- GaN(10-10), with one OH on each top Ga and one H on each top N, etch step *Ga + *OH + HF(g) + HF(g) → *Ga-F + HF(g) + H2O(g) (HF turning OH into H2O, with a second HF as the proton's relay), 0.99 nm² cell: r2SCAN+rVV10 (remark: the saddle covers only a later part of the step) Ga-F distance at the transition state (a bond that the reaction forms) 2.68 Å, F-H distance at the transition state (a bond that the reaction forms) 1.17 Å, O-H distance at the transition state (a bond that the reaction forms) 1.04 Å, F-H distance at the transition state (a bond that the reaction breaks, shorter of two) 1.10 Å, F-H distance at the transition state (a bond that the reaction breaks, longer of two) 1.40 Å, scissile O–Ga bond length in the transition structure 1.94 Å